ordered CdS<sub>0.8</sub>Se<sub>0.2</sub> (R-3m) | MACE-MPA-0 (machine-learned potential) | K<sub>0</sub>: 68 GPa
Ba1 Pt1 Sn3 (Fmm2) | SevenNet-l3i5 (machine-learned potential) | K<sub>0</sub>: 66 GPa
LaY2Lu3N6 (C2/m) | GGA-PBEsol | K<sub>0</sub>: 167 GPa
Mg4 Ni3 O8 Zn1 (P-6m2) | SevenNet-0 (machine-learned potential) | K<sub>0</sub>: 118 GPa
Pd2 Ta1 (Fmmm) | GGA-PBEsol (remark: doubtful: it relaxed to a cell whose proportions differ from the given one's by over 8%) | K<sub>0</sub>: 232 GPa
ordered AgIn<sub>0.5</sub>Ga<sub>0.5</sub>Se<sub>0.5</sub>Te<sub>1.5</sub> (P1) | MACE-MPA-0 (machine-learned potential) | K<sub>0</sub>: 38 GPa
Ca3 Ge4 Zn2 (C2/m) | PET-OMAD-S (machine-learned potential) | K<sub>0</sub>: 57 GPa
C3 Nb4 V2 (P31m) | MACE-MPA-0 (machine-learned potential) | K<sub>0</sub>: 233 GPa
rock-salt titanium(III) nitride (Fm-3m) | GGA-PBEsol | K<sub>0</sub>: 300 GPa [measured: bulk modulus = 325 GPa (cubic)]
Au6 Ge1 Sr1 (R-3m) | GGA-PBEsol | K<sub>0</sub>: 99 GPa
ordered Cs<sub>0.75</sub>Rb<sub>0.25</sub>Hg (P1) | PET-MAD-S 1.6 (machine-learned potential) | K<sub>0</sub>: 8 GPa
Au1 Rb1 S2 (P4/mbm) | GGA-PBEsol | K<sub>0</sub>: 26 GPa
ordered Mg<sub>0.2</sub>Zn<sub>0.5</sub>Hg<sub>0.3</sub>S<sub>0.6</sub>Se<sub>0.4</sub> (C2) | PET-OMat-S (machine-learned potential) | K<sub>0</sub>: 54 GPa
Mo2 Nb3 W1 (Cm) | GGA-PBEsol | K<sub>0</sub>: 236 GPa
Ag1 La1 Mg1 Pd1 (R3m) | GGA-PBEsol | K<sub>0</sub>: 67 GPa
Pt1 Se4 Te1 (P-1) | r2SCAN+D3(BJ) | K<sub>0</sub>: 36 GPa
Br6 Li1 Rb2 Rh1 (P-3m1) | SevenNet-l3i5+D3(BJ) (machine-learned potential) | K<sub>0</sub>: 15 GPa
Sn4Hg2SeS2Te3 (Pm) | PET-MAD-S 1.6 (machine-learned potential) | K<sub>0</sub>: 36 GPa
Hf3 Mn1 N1 (Cmcm) | GGA-PBEsol | K<sub>0</sub>: 188 GPa
Co4 Fe1 Ir7 (P2/m) | GGA-PBEsol | K<sub>0</sub>: 299 GPa
ordered Hf<sub>0.5</sub>Zr<sub>0.5</sub>S<sub>1.5</sub>Se<sub>0.5</sub> (C2/m) | MACE-MPA-0+D3(BJ) (machine-learned potential) | K<sub>0</sub>: 45 GPa
Ag2 Pd1 Y3 (P-3m1) | MACE-MPA-0 (machine-learned potential) | K<sub>0</sub>: 69 GPa
Ir4 Mg1 Sn3 Sr2 (P-4m2) | MACE-MPA-0 (machine-learned potential) | K<sub>0</sub>: 93 GPa
C1 Nb2 S1 Te1 (P3m1) | rVV10 | K<sub>0</sub>: 72 GPa